Simulation summary

- Na4MgBr6 (space group Cc): r2SCAN+rVV10 E_hull 94 meV atom⁻¹, E_coh per atom 3.07 eV atom⁻¹, density ρ 2.94 g/cm^3
- Ba₃Cr₂O₉Zr (space group C2): r2SCAN+U C44 96.2 GPa, C55 99.9 GPa, C66 104 GPa, C15 -2.3 GPa, C25 17.1 GPa, C35 5.7 GPa
- H₈N₂S₅ (space group P2₁/c): r2SCAN+rVV10 E(VB) − E(VB−1) 0.00 eV
- Eu5Nb4O15 (space group P-3m1): DFT-r2SCAN magnetic moment per atom 0.3 μ_B/atom